Computed values

TaNiGe(100) [Pnma], t$_{film}$ = 12.4 Å by HSE06 → vacuum work function 4.88 eV
Pd$_3$S$_4$ [Fd$\bar{3}$m], neutral Pd self-interstitial (Pd$_{\mathrm{i}}$), S-rich limit, 56-atom supercell by rMS-RPBEl (remark: doubtful: it includes the strain energy of another functional's geometry) → defect formation energy 1.23 eV